First-principles data

| Compound | Space group | Functional | ΔH_f [eV per atom] |
|---|---|---|---|
| trigonal In3 Se2 Te2 | P3̄m1 | r2SCAN+rVV10 | -0.5 |